GGA-PBEsol predicts that orthorhombic hafnium orthosilicate [Cmmm, orthorhombic] has a lowest zone-center optical phonon frequency (negative if imaginary) of 140.4 cm⁻¹, an average high-frequency dielectric constant of 4.381 and a directionally averaged long-wavelength refractive index of 2.093. In the lab, HfSiO4 (phase not stated) shows an electronic permittivity of 3.8. PET-OMat-S (machine-learned potential) gives trigonal Mn3ZnSeTe3 [P3m1, trigonal] a lowest zone-center optical phonon frequency (negative if imaginary) of 27.17 cm⁻¹. PET-OMat-S (machine-learned potential) predicts that tetragonal Mn3Pt2Pd5 [P4/mmm, tetragonal] has a lowest zone-center optical phonon frequency (negative if imaginary) of 41.79 cm⁻¹. HSE gives cubic Rb3CrH6 [Fm-3m, cubic] a lowest zone-center optical phonon frequency (negative if imaginary) of 67.29 cm⁻¹. MACE-MPA-0 (machine-learned potential) predicts that tetragonal Mn4PtPd2Ni3 [P4mm, tetragonal] has a lowest zone-center optical phonon frequency (negative if imaginary) of 61.86 cm⁻¹. MACE-MPA-0 (machine-learned potential) gives tetragonal InAl4N2P3 [I-4m2, tetragonal] a lowest zone-center optical phonon frequency (negative if imaginary) of 62.67 cm⁻¹. rVV10 predicts that C3H6S [P21/c] (at 3 GPa) has a lowest zone-center optical phonon frequency (negative if imaginary) of 52.91 cm⁻¹. PET-MAD-S 1.6 (machine-learned potential) gives rhombohedral In5As2Sb3 [R3m, rhombohedral] a lowest zone-center optical phonon frequency (negative if imaginary) of 26.52 cm⁻¹. PET-OMat-S (machine-learned potential) predicts that V5CuSi2 [P-4m2] has a lowest zone-center optical phonon frequency (negative if imaginary) of 109.0 cm⁻¹. GGA-PBEsol predicts that cubic CsSrH3 [Pm-3m, cubic] (uniaxial strain ∥ [001]: +1%) has a lowest zone-center optical phonon frequency (negative if imaginary) of 62.49 cm⁻¹, an average high-frequency dielectric constant of 3.435, a directionally averaged long-wavelength refractive index of 1.853 and a birefringence (ne − no) of 0.002. SevenNet-0 (machine-learned potential) predicts that tetragonal Er2Pt2In [P4/mbm, tetragonal] has a lowest zone-center optical phonon frequency (negative if imaginary) of 37.30 cm⁻¹. GGA-PBEsol predicts that hexagonal Fe3InSn2 [P6/mmm, hexagonal] (remark: not the ground state) has a lowest zone-center optical phonon frequency (negative if imaginary) of 82.84 cm⁻¹.